Computed values

| crystal | system | method | remark | result |
|---|---|---|---|---|
| decomposition of surface-bound Mo(C2H5)Cl4 to surface-bound Mo(C2H4)Cl4 and hydrogen adatom on Mo(110) | - | harmonic transition-state theory on r2SCAN+rVV10//rev-vdW-DF2 | the same calculation in rev-vdW-DF2 missed its lab check on barriers; only an estimate, as no saddle converged; a reactant or product has no intact minimum | log10 of the reverse reaction rate per site in s⁻¹ at unit coverages and 300 °C 2.8 |
| reaction H2* → 2 H* on Ru(0001) precovered with 2.9 tmm per nm² | 1.02 nm² cell, tmm: trimethylenemethane | harmonic transition-state theory on rev-vdW-DF2 | this method missed its lab check on clean surfaces' barriers | log10 of the reverse reaction rate per site in s⁻¹ at unit coverages and 300 °C 8.0; base-10 logarithm of the reaction probability per incident gas molecule at 300 °C, if not blocked by the layer -0.2 |
| the reaction SiI2N(CH3)2* → N(CH3)2* + SiI2* on Si-terminated hexagonal MoSi2(10-11) | - | harmonic transition-state theory on optB88-vdW//rev-vdW-DF2 | the same calculation in rev-vdW-DF2 missed its lab check on barriers; the surface itself rearranges; the barrier may be too low, as DFT didn't follow the whole path | log10 of the reverse reaction rate per site in s⁻¹ at unit coverages and 300 °C 6.5 |
| Al(CH3)3Cl* → Al(CH3)2Cl* + CH3* on Rh(211) | - | harmonic transition-state theory on optB88-vdW//rev-vdW-DF2 | the same calculation in rev-vdW-DF2 missed its lab check on barriers | log10 of the reverse reaction rate per site in s⁻¹ at unit coverages and 300 °C -1.2 |